DFT (PBEsol) gives As1 In6 P3 Sb2 (space group P1) a Voigt–Reuss–Hill shear modulus of 26.49 GPa, a polycrystalline Young's modulus (Hill) of 68.51 GPa, a Poisson's ratio (Hill) of 0.293, an empirical Vickers hardness estimate of 4.000 GPa, an aggregate compressional wave velocity VP of 4.129 km/s and an aggregate shear-wave velocity VS of 2.233 km/s.